Simulation summary

NiAs-type ScTe (space group P63/mmc), -0.5% biaxial strain in the (10-10) plane; PBEsol; volume 24 Å^3/atom
Ru₂CuAg₃ (space group Amm2, no. 38); r2SCAN; average DOS within approximately ±0.2 eV of the Fermi level 0.723 states/eV per atom; DOS spin polarization near EF -34.51 %; maximum spin magnetic moment on a single atom 1.720 μ_B